First-principles data

According to DFT (PBE), CoH3 (space group R-3c) has a density of states within about 0.4 eV of the Fermi level of 0.233 states/eV per atom.